| crystal | space group | system | expt. | theory | remark | result |
|---|---|---|---|---|---|---|
| tetragonal SnGe2SiO8 | No. 81 | - | - | DFT (r2SCAN) | - | median of the energy distribution of optical transitions 11.03 eV |
| trigonal Ga2Al4AsSb5 | No. 156 | - | - | hybrid DFT (HSE06) | - | theoretical bandgap energy 0.90 eV |
| tetragonal YCu2Sn2 | No. 129 | -2% biaxial strain parallel to (001) | - | DFT (PBEsol) | - | N(E) within ~0.2 eV of EF 0.325 states/eV per atom; average in-plane stress (σxx + σyy)/2 (tensile > 0) -2.082 GPa |
| Na2Sn2O5 | C2/m | - | - | DFT (PBEsol) | - | heat of formation -1.56 eV/atom |
| tetragonal RhCo2Ru2Al5 | No. 123 | - | - | DFT (r2SCAN) | doubtful | N(E) within ~0.2 eV of EF 0.403 states/eV per atom |
| SnSe (tin monoselenide) | - | 2D slab | - | DFT (LDA) | without LO-TO splitting | highest optical phonon frequency at Γ 200 cm^-1 |
| rhombohedral Cd3Hg2STe4 | No. 160 | - | - | DFT (PBEsol) | - | a-axis lattice constant 4.507 Å; unit-cell parameter c 55.12 Å; density 6.580 g cm⁻³; average distance from each atom to its closest neighbor 2.729 Å |
| orthorhombic FePt2Ni3 | No. 47 | pressure: 4 GPa | - | DFT (PBEsol) | - | N(E) within ~0.2 eV of EF 1.134 states/eV per atom; DOS spin polarization near EF -45.89 %; largest local magnetic moment (spin contribution) 2.793 μB |
| HfWMn4 | F-43m | +3% uniaxial strain along [111] | - | DFT (PBEsol) | - | cell volume per atom 12.8 Å³/atom |
| CsNaPo | P4/nmm | - | - | DFT (r2SCAN) | - | theoretical minimum direct energy gap 1.984 eV |
| B19 TiPd | Pmma | +1% uniaxial strain along [001] | - | DFT (r2SCAN) | - | largest Ti–ligand distance in the first coordination shell 3.030 Å; average transverse strain -0.301 % |
| tetragonal Ca2Cu5Al2 | No. 123 | - | - | PET-OMAD-S (machine-learned potential) | - | frequency of the lowest Γ-point optical mode (negative values denote imaginary frequencies) -75.00 cm^-1 |
| monoclinic C3H9ClSi | No. 11 | +1.8% shear, axes [001] and [010] | - | HSE06+BSE | - | binding energy Eb of the lowest-energy direct exciton 1.548 eV; excitation energy of the lowest-lying bright excitonic state 6.095 eV; refractive index n at 589 nm with electron-hole interaction 1.668 |
| trigonal Hf2Pt2S3Se5 | No. 156 | pressure: 2 GPa | - | MACE-MPA-0+D3(BJ) (machine-learned potential) | - | cell volume per atom 20.7 Å³/atom |
| NaCl | R3m | +1.5% biaxial strain in the (11-20) plane | - | DFT (PBEsol) | - | energy relative to the unstrained structure 0.175 meV/atom; average in-plane stress (σxx + σyy)/2 (tensile > 0) 0.211 GPa |
| 2H-tungsten disulphide | - | +3.6% shear, axes [1-100] and [0001] | unstrained WS2 (2H, P63/mmc): band gap 1.4 eV (bulk, indirect) | rMGGAC | - | theoretical bandgap energy 1.28 eV |